Computed values

crystal, system, theory, remark, molecular adsorption energy (negative if bound) [eV]
bare a-Al2O3, "tetrakis(dimethylamido)hafnium adsorbed on a full inhibitor layer of (dimethylamino)trimethylsilane (bound by SiMe3(NMe2) → SiC4H12N* + CH3*; 0.9 per nm²), 1.11 nm² supercell", HSE06-D3(BJ)//r2SCAN+rVV10, not checked against measurements; one patch of a glass that a learned potential made, -1.30
amorphous Ta2O5 with 4.7 OH per nm², "bis(ethylcyclopentadienyl)ruthenium adsorbed on a full inhibitor layer of trimethoxy(propyl)silane (bound by Si(nPr)(OMe)3 + H* → SiC5H13O2* + CH4O; 1.6 per nm²), less one molecule per cell,, 1.27 nm² cell", HSE06-D3(BJ)//r2SCAN+rVV10, not checked against measurements; one patch of a glass that a learned potential made; the slab has a lower form, -1.28
bare Ru(0001), "trimethylaluminium adsorbed on a full inhibitor layer of acetic acid (bound by AcOH → C2H3O2* + ½ H2; 7.6 per nm²), 1.57 nm² cell", r2SCAN+rVV10, "not checked against measurements; the inhibitors move aside, over an unknown barrier", -0.83
amorphous Si3N4 with 4.3 NH2 and 4.3 NH per nm², "H2O adsorbed on a full inhibitor layer of pivalic acid (bound by tBuCOOH + NH2* → C5H9O2* + NH3; 3.4 per nm²), 1.16 nm² cell", rev-vdW-DF2//r2SCAN+rVV10, r2SCAN+rVV10 missed its lab check on layers' densities and losses; one patch of a glass that a learned potential made; the slab has a lower form, -0.34
a-SiO2 (4.1 OH/nm²), "tetrakis(ethylmethylamido)hafnium adsorbed on a full inhibitor layer of (dimethylamino)trimethylsilane (bound by SiMe3(NMe2) + H* → SiC3H9* + C2H7N; 2.8 per nm²), 1.45 nm² supercell", ωB97M-V//r2SCAN+rVV10, not checked against measurements; one patch of a glass that a learned potential made; the slab has a lower form, -0.90
"hydroxylated m-ZrO2(-111), bridging OH coverage 4.5 nm⁻²", "tetrakis(dimethylamido)hafnium adsorbed on a full inhibitor layer of bis(dimethylamino)dimethylsilane (bound by SiMe2(NMe2)2 + H* → SiC4H12N* + C2H7N; 2.3 per nm²), less one molecule per cell,, 1.33 nm² supercell", optB88-vdW//r2SCAN+rVV10, not checked against measurements, -1.96
clean Co(0001), "(benzene)(1,3-cyclohexadiene)ruthenium adsorbed, 0.84 nm² supercell", RPBE//r2SCAN+rVV10, not checked against measurements; crowded by its periodic images; the adsorbed molecule has a nearly broken bond, 0.65
TiN(100) (clean surface), "MoCl5 adsorbed on a full inhibitor layer of trichloro(propyl)silane (bound by Si(nPr)Cl3 → SiC3H7Cl2* + Cl*; 1.7 per nm²), less one molecule per cell,, 1.78 nm² supercell", optB88-vdW//r2SCAN+rVV10, not checked against measurements; its electronic state is in doubt, -5.29
bare W(110), "HfCl4 adsorbed on a full inhibitor layer of bis(dimethylamino)dimethylsilane (bound by SiMe2(NMe2)2 → SiC4H12N* + C2H6N*; 1.3 per nm²), less one molecule per cell,, 1.48 nm² cell", rev-vdW-DF2//r2SCAN+rVV10, not checked against measurements, -2.58
a-HfO2 (6.7 OH/nm²), "bis(cyclopentadienyl)dimethylhafnium adsorbed, 1.19 nm² supercell", ωB97M-V//r2SCAN+rVV10, not checked against measurements; one patch of a glass that a learned potential made, -1.31
"Cu2O(100) with a bridging OH density of 5.6 nm⁻², as a model of the native oxide on Cu", "MoCl5 adsorbed, 1.43 nm² supercell", r2SCAN+rVV10, not checked against measurements; an electron probably moves on adsorption; includes a rearrangement of the surface, -2.88
"(0001) surface of wurtzite CoO bearing 5.7 bridging OH groups per square nanometre, representing cobalt native oxide", "bis(ethylcyclopentadienyl)ruthenium adsorbed on a full inhibitor layer of butanethiol (bound by BuSH + OH* → C4H9S* + H2O; 5.7 per nm²), less one molecule per cell,, 1.40 nm² supercell", optB88-vdW//r2SCAN+rVV10, not checked against measurements; this method nearly closes the oxide's gap, -0.81
clean Cu(111), "H2O adsorbed on a full inhibitor layer of methanethiol (bound by MeSH → CH3S* + ½ H2; 6.1 per nm²), 1.48 nm² supercell", optB88-vdW//r2SCAN+rVV10, r2SCAN+rVV10 missed its lab check on layers' densities and losses, -0.28
bare Mo(110), "tetrakis(dimethylamido)hafnium adsorbed on a full inhibitor layer of 3-hexyne (bound by hexyne → C6H9* + ½ H2; 3.3 per nm²), less one molecule per cell,, 1.54 nm² cell", r2SCAN+rVV10, not checked against measurements, -0.88
amorphous TiO2 with 4.1 OH per nm², "MoO2Cl2 adsorbed on a full inhibitor layer of trimethoxy(propyl)silane (bound by Si(nPr)(OMe)3 + H* → SiC5H13O2* + CH4O; 2.0 per nm²), less one molecule per cell,, 1.46 nm² cell", rev-vdW-DF2//r2SCAN+rVV10, not checked against measurements; one patch of a glass that a learned potential made, -0.96
"amorphous Si2N2O surface terminated with 1.7 NH2, 3.4 OH and 3.4 NH groups per nm²", "B2H6 adsorbed, 1.18 nm² supercell", rev-vdW-DF2//r2SCAN+rVV10, not checked against measurements; one patch of a glass that a learned potential made; the slab has a lower form, -0.35